Simulation summary

Within HSE06 hybrid DFT, Mg4InSbTe4 (space group Cm, no. 8) is found to have a calculated least direct gap of 2.28 eV, a density of 4.10 g/cm³ and an energy above competing phases of 48 meV/atom.